Simulation summary

We ran PBEsol on KI2 [#2] and found that its volume is 46.1 Å³/atom. When Be2MgHgSe4 [#82] is calculated with PBEsol, the elastic constant C13 is 49.97 GPa, the elastic constant C33 is 76.62 GPa, the elastic constant C44 is 36.85 GPa, the Poisson's ratio (Hill average) is 0.306, the longitudinal speed of sound in a polycrystal is 4.290 km/s and the transverse speed of sound in a polycrystal is 2.268 km/s. When Ga5P3AsSb [#160] is calculated with r2SCAN0, the theoretical band gap is 1.41 eV. We ran SevenNet-l3i5 (machine-learned potential) on Al2TaAsO8 [Cmmm] (remark: without LO-TO splitting) and found that its top optical phonon is 859 cm-1. When Au2In3Sn [#160] is calculated with r2SCAN, the resistivity times mean free path, ρλ (along c) is 12.54 10⁻¹⁶ Ω m². We ran PET-OMAD-S (machine-learned potential) on Ti2Nb2VN5 [#156] (remark: without LO-TO splitting) and found that its top optical phonon is 642 cm-1. When Cu3PtGa4 [P4/mmm] is calculated with r2SCAN+SOC, the energy of formation is -0.09 eV/atom. When Sr2CaF6 [#71] is calculated with r2SCAN+D3(BJ)-ATM, the energy of formation is -4.27 eV/atom. When Na2PbGeSe4 [#8] (+2.25% biaxial strain in the (010) plane, other dimensions held) is calculated with SevenNet-l3i5 (machine-learned potential) (remark: without LO-TO splitting), the top optical phonon is 256 cm-1. We ran SevenNet-l3i5 (machine-learned potential) on TlInSe2O6F2 [#6] and found that its energy of formation is -1.20 eV/atom. When Sn2TiS2Se4 [#156] is calculated with r2SCAN+D3(BJ), the energy of formation is -0.76 eV/atom. We ran AM05 on Na2HfF6 [P-31m] and found that its theoretical band gap is 7.65 eV. When Ir2B [#58] is calculated with HSE06, the energy of formation is -0.13 eV/atom. We ran r2SCAN on BaCa2Sb2 [#164] and found that its volume is 39.2 Å³/atom. When Hf2PtS4Se2 [#12] is calculated with r2SCAN, the hole mass (harmonic mean over directions) is 0.519 m_e. We ran HSE06 on YLaSi2 [#26] (on the lattice of CaLaSi2) (remark: doubtful: the k-mesh, or the interpolation on it, may be too coarse) and found that its density of states within about 0.2 eV of the Fermi level is 0.576 states/eV per atom. We ran HSE06 on Li5Pd [#189] and found that its theoretical band gap is 0.00 eV. When MgZn5Te6 [#25] is calculated with HSE06, the theoretical band gap is 2.33 eV. When AuAlS2 [P63/mmc] is calculated with PBEsol+D3(BJ), the hole mass (harmonic mean over directions) is 0.600 m_e, the shear modulus (Hill average) is 30.76 GPa, the Young's modulus (Hill average) is 83.15 GPa, the elastic constant C11 is 122.1 GPa and the elastic constant C12 is 43.20 GPa. We ran PET-OMAD-S (machine-learned potential) on Cd2SnS3 [P-3m1] and found that its shear modulus (Hill average) is 28.62 GPa, its Young's modulus (Hill average) is 75.59 GPa, its elastic constant C11 is 109.3 GPa, its elastic constant C12 is 50.99 GPa, its elastic constant C13 is 54.17 GPa and its elastic constant C33 is 95.35 GPa. When Ba3Mg3Sb2AsH3 [#146] is calculated with LDA+SOC, the hole mass (harmonic mean over directions) is 0.464 m_e. When Ag5Al [#123] (at 1.5 GPa) is calculated with PBEsol, the volume is 16.2 Å³/atom. We ran PET-OMAD-S (machine-learned potential) on YGa3O6 [#146] and found that its bulk modulus is 172 GPa. We ran r2SCAN+D4 on antifluorite dimagnesium carbide (+2.25% biaxial strain in the (110) plane, other dimensions held) and found that its theoretical smallest direct gap is 1.635 eV.